Calculated properties

Calculations on PtCu2 (I4/mmm) with rev-vdW-DF2 (remark: doubtful: it includes the strain energy of another functional's geometry) yield a formation enthalpy of -0.1 eV per atom.